With HSE06 hybrid DFT, we obtain for CdLaRbTe3 (#63) a calculated bandgap of 2.38 eV.
With r2SCAN meta-GGA, we obtain for GaCuSr2 (#160) a phonon-limited resistivity at 300 K along the most conductive direction (r2SCAN, with any spin-orbit correction) of 41.04 micro-ohm cm.
Calculations on In2HgO4 (#227) (temperature: 300, grain: 20, mass of: Hg, mass: 65.0) with Boltzmann equation in r2SCAN, with Hg's mass set to 65 yield an orientationally averaged lattice thermal conductivity κ_lat with boundary scattering in 20 nm grains and the mass of one element changed (r²SCAN-BTE, T = 300 K) of 2.49 W m⁻¹ K⁻¹.
Calculations on brownmillerite-type GaMnSr2O5 with r2SCAN meta-GGA yield a magnetic moment of 0.00 μ_B/atom.
With r2SCAN meta-GGA, we obtain for a (201)-oriented IrFe6Si surface (#123) a surface energy γ of 2.39 J/m^2.
Calculations on AuPt3B (#189) (element: Pt) with PBEsol, harmonic yield a PBEsol rms displacement of Pt along one axis at 298 K of 0.079 Å.
Calculations on TiAlFeO5 (#36) with r2SCAN+U yield a ferromagnetic stabilization energy relative to the lowest competing magnetic order of -101 meV per magnetic atom.
Calculations on LaScHg (P4/nmm) with r2SCAN meta-GGA yield a volumetric mass density of 7.47 g/cm^3, a signed distance to the hull of all other phases (positive above) of -1 meV atom⁻¹ and an electronic density of states at the Fermi level N(E_F) of 0.51 per eV per atom.